Simulation summary

gas-phase reaction Si(CH3)3(N(CH3)2) → Si(CH3)(N(CH3)2) + C2H6
functional: RPBE//PBE0-D3(BJ)
remark: not checked against measurements
ΔH_r(T = 298 K): 157.9 kJ mol⁻¹

gas-phase reaction GeH4 + H2O → GeH3(OH) + H2
functional: ωB97M(2)//PBE0-D3(BJ)
remark: not checked against measurements
298 K reaction enthalpy: -2.8 kJ mol⁻¹

homogeneous gas-phase silylation step SiH2Cl2 + SiHCl3 → SiHCl2SiCl3 + H2
functional: PBE0-D3(BJ)//ωB97X-D3(BJ)
remark: not checked against measurements
ΔH_r(T = 298 K): 6.4 kJ mol⁻¹

the gas-phase reaction Cd(NEt2)2 → CdH(NEt2) + EtN=CHMe
functional: CCSD(T)//PBE0-D3(BJ)
remark: not checked against measurements
298 K reaction enthalpy: 59.0 kJ mol⁻¹

gas-phase reaction Cd(OEt)2 → CdH(OEt) + MeCHO
functional: ωB97M-V//PBE0-D3(BJ)
remark: not checked against measurements
298 K reaction enthalpy: 44.7 kJ mol⁻¹
ΔG_r at 298 K and 1 bar: -8 kJ mol⁻¹
ΔG_r at 500 K and 1 bar: -47 kJ mol⁻¹
ΔG_r at 700 K and 1 bar: -85 kJ mol⁻¹

the gas-phase reaction cyclo[CH(CH2CH3)CH2CH2CH2CH2CH2] → cyclo[C(CHCH3)CH2CH2CH2CH2CH2] + H2
functional: RPBE//PBE0-D3(BJ)
remark: not checked against measurements
ΔH_r(T = 298 K): 89.4 kJ mol⁻¹

formation of TiBr3 and SiH3Br from TiBr4 and SiH3 via gas-phase abstraction
functional: CCSD(T)//ωB97X-D3(BJ)
remark: the same calculation in ωB97M-V missed its lab check on transition metals' reaction enthalpies
ΔH_r(T = 298 K): -71.8 kJ mol⁻¹

the gas-phase reaction Mo(C6H6)2 → Mo(C6H6) + C6H6
functional: RPBE//PBE0-D3(BJ)
remark: not checked against measurements
ΔH_r(T = 298 K): 268.0 kJ mol⁻¹